First-principles data

Compound & Symmetry & Functional & Remark & Result & expt. \\
\hline
film of CsCuO(100) [Cmcm] on BiVO4(010) [C2/c] & - & r²SCAN+rVV10 with HSE06 band edges & - & ΔEv (CsCuO relative to BiVO4) 2.49 eV; ΔEc (CsCuO relative to BiVO4) 1.54 eV & - \\
LaSi/AlSb(001) interface & - & r²SCAN & - & interfacial energy -0.341 J/m² & - \\
film of Mg2Si(110) [Fm-3m] on CuGaS2(110) [I-42d] & - & r²SCAN+rVV10 with HSE06 band edges & - & ΔEv (Mg2Si relative to CuGaS2) 1.15 eV; ΔEc (Mg2Si relative to CuGaS2) -0.497 eV & - \\
film of GaSb(110) [F-43m] on BaTiF6(01-12) [R-3m] & - & r²SCAN+rVV10 with HSE06 band edges & - & ΔEv (GaSb relative to BaTiF6) 6.08 eV; ΔEc (GaSb relative to BaTiF6) 0.0549 eV & - \\
film of Si3Ge(112) [P-4m2] [diamond structure (110)] on LaGaO3(001) [Pnma] & - & r²SCAN+rVV10 with HSE06 band edges & - & ΔEv (Si3Ge relative to LaGaO3) 4.41 eV; ΔEc (Si3Ge relative to LaGaO3) -0.272 eV & - \\
film of SiGe(110) [F-43m] on GaAs(100) [F-43m], coincidence cell 2 & - & r²SCAN+rVV10 with HSE06 band edges & - & ΔEv (SiGe relative to GaAs) 0.517 eV; ΔEc (SiGe relative to GaAs) 0.219 eV & - \\
P63/mmc WS2(0001) on P63mc GaN(0001)A & - & r²SCAN+rVV10 & - & shortest film–substrate distance 1.61 Å & - \\
Al0.75Ga0.25P/GaP interface on a (001) GaP substrate & - & HSE06 with spin–orbit coupling & - & ΔEc (GaP relative to Al0.75Ga0.25P) 0.454 eV; ΔEv (Al0.75Ga0.25P relative to GaP) -0.442 eV; theoretical bandgap of Al0.75Ga0.25P 2.21 eV; theoretical bandgap of GaP 2.22 eV & - \\
I41/amd TiO2(112) on C2/m As2Te3(001) & - & r²SCAN+rVV10 & - & interface separation energy 0.243 J/m²; shortest film–substrate distance 2.89 Å; dipole potential step across the interface 0.547 eV & - \\
MgSiAs2(110) [I-42d] covered by Ru(10-10) [P6_3/mmc] & - & r²SCAN+rVV10 & - & shortest film–substrate distance 2.36 Å; dipole potential step across the interface 0.339 eV & - \\
stannite-type CdCu2GeTe4 & - & r²SCAN+rVV10 & - & theoretical density 6.06 g cm⁻³; decomposition energy (negative if stable) 13 meV/atom; cohesive energy 3.16 eV atom⁻¹ & density = 6.05 g/cm³ (tetragonal) \\
Fm-3m LaTe(100) on P63/mmc BaAgP(10-10) & - & r²SCAN+rVV10 & - & shortest film–substrate distance 2.97 Å; dipole potential step across the interface -0.304 eV & - \\
SiC(111)A [F-43m] covered by Ba3Nb2O8(0001) [R-3m], coincidence cell 2 & - & r²SCAN+rVV10 & - & interface separation energy 2.64 J/m²; shortest film–substrate distance 1.72 Å; dipole potential step across the interface -3.77 eV & - \\
film of CuInTe2(001) [I-42d] on SrTiN2(001) [P4/nmm] & - & r²SCAN+rVV10 with HSE06 band edges & - & ΔEv (CuInTe2 relative to SrTiN2) 0.251 eV; ΔEc (CuInTe2 relative to SrTiN2) -0.835 eV & - \\
film of Si(100) [Fd-3m] on KLaO2(10-14) [R-3m] & - & r²SCAN+rVV10 with HSE06 band edges & - & ΔEv (Si relative to KLaO2) 3.86 eV; ΔEc (Si relative to KLaO2) -0.156 eV & - \\
Mo3Si(110) [Pm-3n] covered by Ti2Se(100) [Pnnm] & - & r²SCAN+rVV10 & - & interface separation energy 4.01 J/m²; shortest film–substrate distance 2.44 Å; contact potential across the interface -0.102 eV & - \\
bilayer MnCoTe4 & - & r²SCAN+rVV10 & - & interlayer normal stiffness 88.1 GPa/nm; tangential interface stiffness (Kt) 15.7 GPa/nm; vdW gap between facing atomic planes 2.92 Å & - \\
LaSb(100) [Fm-3m]/BPO4(100) [I-4] interface & - & r²SCAN+rVV10 with HSE06 band edges & this method failed a lab check: a barrier's change between two metals on one substrate & Schottky barrier to the conduction band 1.52 eV; Schottky barrier to the valence band 8.12 eV & - \\
HfSiO4(110) [I4_1/amd] covered by YSb(100) [Fm-3m] & - & r²SCAN+rVV10 & this method failed a lab check: work of separation & interface separation energy 0.765 J/m² & - \\
RuIn3(001) [P4_2/mnm] covered by TiSi2(010) [Cmcm] & - & r²SCAN+rVV10 & this method failed a lab check: work of separation & interface separation energy 2.12 J/m² & - \\
Li(110) [Im-3m] covered by Fe(110) [Im-3m] & - & r²SCAN+rVV10 & - & interface separation energy 2.25 J/m²; shortest film–substrate distance 2.50 Å; contact potential across the interface 1.77 eV & - \\
InY3O6 & Ia-3 & r²SCAN & - & atomic volume 14.5 Å³ per atom & - \\
SrSi6N8(010) [Imm2] covered by ZrMo2(111) [Fd-3m] & - & r²SCAN+rVV10 & - & shortest film–substrate distance 2.19 Å; dipole potential step across the interface 0.346 eV & - \\
Pd4S(001) [P-42_1c] covered by Zr2Ni(101) [I4/mcm] & - & r²SCAN+rVV10 & - & interface separation energy 4.98 J/m²; shortest film–substrate distance 2.56 Å; contact potential across the interface -1.17 eV & - \\